Calculated properties

Within RPBE//rev-vdW-DF2, the surface reaction cyclo[C(CCH$_{2}$)CHCH(O)CHCH](ads) → cyclo[C(CCH)CHCH(O)CHCH](ads) + H(ads) on Ru(10$\bar{1}$1) (remark: not checked against measurements) is found to have a reaction energy at infinite separation of the adsorbed species of -0.29 eV.
The reaction iPrOH → OiPr* + H* (by O-H scission; iPrOH = isopropanol) on amorphous Al$_{2}$O$_{3}$ surface with an OH density of 7.2 nm⁻² (simulation cell cross-section 1.11 nm²) was studied in ωB97M-V//r2SCAN+rVV10 (remark: not checked against measurements; one patch of a glass that a learned potential made; the product is barely a minimum; the slab has a lower form), where its reaction energy from the separated reactants to the adsorbed products equals -0.61 eV.